Q: What does r2SCAN+rVV10 give for a neutral Zn-site vacancy (V_Zn) (site 1 of 2) in monoclinic Cd2 Hg1 S5 Zn2 (space group Cm, monoclinic) (30-atom supercell, referenced to the pure elements)?
A: The E_form is 4.45 eV.

Q: What does HSE06+D3(BJ) give for neutral Sb on the Bi site (Sb_Bi) (site 3 of 3) in trigonal Bi3 Sb2 Sc1 Te9 (space group P3m1, trigonal) (45-atom supercell, referenced to the pure elements) (remark: doubtful: it includes the strain energy of another functional's geometry)?
A: The E_form is 0.38 eV.

Q: What does HSE06 give for neutral Ca on the Ir site (Ca_Ir) in hexagonal Ca2 Ir3 Ti1 (space group P6_3/mmc, hexagonal) (36-atom supercell, referenced to the pure elements) (remark: doubtful: it includes the strain energy of another functional's geometry)?
A: The E_form is 2.73 eV.

Task: estimate the PBEsol result for a neutral interstitial Li atom (Li_i) in rhombohedral Al1 As1 In6 P6 (space group R3m, rhombohedral) (42-atom supercell, referenced to the pure elements) (remark: doubtful: it relaxed to a cell whose proportions differ from the given one's by over 8%).
Answer: E_form 0.02 eV

Q: What does PET-OMAD-S (machine-learned potential) give for a neutral Nb-site vacancy (V_Nb) (site 5 of 5) in orthorhombic Nb12 Pt1 Sn3 (space group Pmmm, orthorhombic) (32-atom supercell, referenced to the pure elements)?
A: The E_form is 2.09 eV.

Task: estimate the MS0 result for a neutral S-site vacancy (V_S) (5-fold site) in triclinic Ge6 S3 Se1 Te2 (space group P1, triclinic) (24-atom supercell, referenced to the pure elements) (remark: doubtful: it includes the strain energy of another functional's geometry).
Answer: E_form 1.82 eV

Q: What does PET-MAD-S 1.6 (machine-learned potential) give for neutral S on the Se site (S_Se) (next to 3 Mo) in hexagonal Mo3 Nb1 S4 Se4 (space group P-6m2, hexagonal) (36-atom supercell, referenced to the pure elements) (remark: doubtful: it includes the strain energy of another functional's geometry)?
A: The E_form is -0.43 eV.

Task: estimate the r2SCAN result for neutral P on the As site (P_As) in rhombohedral Al4 As1 N2 P1 (space group R3m, rhombohedral) (32-atom supercell, referenced to the pure elements).
Answer: E_form -0.66 eV

Q: What does r2SCAN give for a neutral Rh vacancy (11-fold site) in HfRh6SiP3 (space group P-6) (33-atom cell, from the pure elements)?
A: The E_form is 1.81 eV.

Q: What does r2SCAN give for a neutral Rh-site vacancy (V_Rh) (next to 3 Ga and 5 Sc) in trigonal Ga1 Rh3 Sc2 (space group P-3m1, trigonal) (36-atom supercell, referenced to the pure elements)?
A: The E_form is 1.93 eV.

Task: estimate the PBEsol result for a neutral La-site vacancy (V_La) (13-fold site) in monoclinic La2 Mg1 Y1 (space group C2/m, monoclinic) (32-atom supercell, referenced to the pure elements).
Answer: E_form 1.78 eV

Task: estimate the MACE-MPA-0 (machine-learned potential) result for a neutral As-on-P antisite in La2Pd2PAsO2 (space group P4mm) (32-atom cell, from the pure elements).
Answer: E_form 0.12 eV

Q: What does r2SCAN give for neutral Ga on the As site (Ga_As) (next to 4 Al) in orthorhombic Al3 As5 Ga3 P1 (space group Pmm2, orthorhombic) (24-atom supercell, referenced to the pure elements)?
A: The E_form is 3.29 eV.

Task: estimate the vdW-DF2 result for neutral Al on the Sc site (Al_Sc) (6-fold site) in monoclinic Al1 O6 Sc3 (space group C2/m, monoclinic) (40-atom supercell, referenced to the pure elements) (remark: doubtful: it includes the strain energy of another functional's geometry).
Answer: E_form 0.66 eV

Task: estimate the GAM result for neutral Cd on the Ba site (Cd_Ba) in rhombohedral Ba2 Cd1 O6 Te1 (space group R-3, rhombohedral) (30-atom supercell, referenced to the pure elements) (remark: doubtful: it includes the strain energy of another functional's geometry).
Answer: E_form 3.95 eV

Task: estimate the PET-OMAD-S (machine-learned potential) result for a neutral Y-site vacancy (V_Y) (6-fold site) in hexagonal Al3 Ni2 Y1 (space group P6/mmm, hexagonal) (36-atom supercell, referenced to the pure elements).
Answer: E_form 3.41 eV

Q: What does SOGGA11 give for a neutral native O interstitial (O_i) in trigonal Ge1 I1 K1 O6 (space group P312, trigonal) (27-atom supercell, referenced to the pure elements)?
A: The E_form is 1.98 eV.

Q: What does PBEsol give for a neutral O-site vacancy (V_O) (site 4 of 4) in triclinic Ag3 Mn1 O8 P2 (space group P-1, triclinic) (42-atom supercell, referenced to the pure elements)?
A: The E_form is 3.51 eV.

Q: What does r2SCAN+D3(BJ) give for neutral Se on the Sn site (Se_Sn) (site 2 of 2) in trigonal Se8 Sn3 Ta1 (space group P-3m1, trigonal) (36-atom supercell, referenced to the pure elements)?
A: The E_form is 1.87 eV.

Task: estimate the PET-MAD-S 1.6 (machine-learned potential) result for a neutral Sb vacancy (site 4 of 4) in In6AlSb7 (space group I-4m2) (28-atom cell, from the pure elements).
Answer: E_form 2.24 eV

Task: estimate the r2SCAN-L result for a neutral interstitial O atom (O_i) in tetragonal Mg1 Ni1 Sc1 (space group P4/mmm, tetragonal) (24-atom supercell, referenced to the pure elements) (remark: doubtful: it includes the strain energy of another functional's geometry).
Answer: E_form -4.37 eV

Task: estimate the BEEF-vdW result for a neutral Mg-site vacancy (V_Mg) in hexagonal Mg3 Zr1 (space group P6_3/mmc, hexagonal) (24-atom host supercell, Zr-rich regime) (remark: doubtful: it includes the strain energy of another functional's geometry).
Answer: E_form 2.00 eV

Q: What does rev-vdW-DF2 give for a neutral Ag-site vacancy (V_Ag) (site 2 of 2) in rhombohedral Ag4 Al3 (space group R3, rhombohedral) (28-atom host supercell, Ag-rich regime) (remark: doubtful: it includes the strain energy of another functional's geometry)?
A: The E_form is 0.52 eV.

Task: estimate the PBEsol result for a neutral Pt-site vacancy (V_Pt) (site 2 of 5) in triclinic Cu4 Pt5 (space group P1, triclinic) (36-atom host supercell, Pt-rich regime).
Answer: E_form 1.42 eV

Q: What does r2SCAN give for a neutral Ti-on-La antisite in LaTiSb2 (space group P4/nmm) (32-atom cell, from the pure elements)?
A: The E_form is 3.44 eV.

Task: estimate the MACE-MPA-0 (machine-learned potential) result for a neutral N vacancy (site 4 of 5) in Ga6N5As (space group Cm) (24-atom cell, from the pure elements).
Answer: E_form 2.43 eV

Task: estimate the rSCAN result for a neutral P-site vacancy (V_P) (site 3 of 4) in orthorhombic Ga7 In1 P8 (space group Amm2, orthorhombic) (32-atom supercell, referenced to the pure elements) (remark: doubtful: it includes the strain energy of another functional's geometry).
Answer: E_form 3.78 eV

Q: What does PBEsol give for neutral Sb on the Ir site (Sb_Ir) (4-fold site) in tetragonal Ir3 Mg1 Sb4 Sr2 (space group P-4m2, tetragonal) (30-atom supercell, referenced to the pure elements)?
A: The E_form is -0.05 eV.

Task: estimate the r2SCAN+D3(BJ) result for a neutral Zn-on-Hg antisite in HgZn2SSe2 (space group Cm) (36-atom cell, from the pure elements).
Answer: E_form -1.21 eV

Q: What does MACE-MPA-0 (machine-learned potential) give for a neutral V-on-Te antisite (next to 1 Ag and 2 V) in SrAgVTe3 (space group P21/m) (24-atom cell, from the pure elements)?
A: The E_form is 4.26 eV.

Task: estimate the SevenNet-0+D3(BJ) (machine-learned potential) result for a neutral interstitial H atom (H_i) in trigonal Hf2 S8 Sn1 Ti1 (space group P3m1, trigonal) (36-atom supercell, referenced to the pure elements).
Answer: E_form 0.02 eV

Task: estimate the HSE06 result for a neutral S vacancy (site 7 of 7) in Pb4Sn4S7Se (space group Pm) (32-atom cell, from the pure elements) (remark: doubtful: it includes the strain energy of another functional's geometry).
Answer: E_form 1.87 eV